Calculated properties

PBEsol gives SnGe5S2Te4 [Cm] (+2% uniaxial strain along [100]) a cell volume per atom of 25.2 A^3/atom.